second transition state in the aqueous cleavage of the Zr-N bond of Zr(OH)3-NHZr(OH)3 (a cluster model of the oxidised surface of a nitride of Zr) by HF with H3O⁺, 3 further explicit waters, etchant at 1 mol/L, its parts already together, a path on which the metal first binds the new group; at this point: Zr-N breaks and 2 H transfers by B3LYP-D4/C-PCM → length of the Zr–N bond to the leaving group 3.012 Å, imaginary frequency magnitude 153 cm-1
the third transition state in the aqueous cleavage of the Zr-N bond of ZrF3-NH2 (a cluster model of the oxidised surface of a nitride of Zr) by H2O2 (keeping its O-O bond), 3 further explicit waters, etchant at 1 mol/L, a path on which the metal first binds the new group; at this point: Zr-N breaks by B3LYP-D4/C-PCM → length of the Zr–N bond to the leaving group 3.007 Å, imaginary frequency magnitude 152 cm-1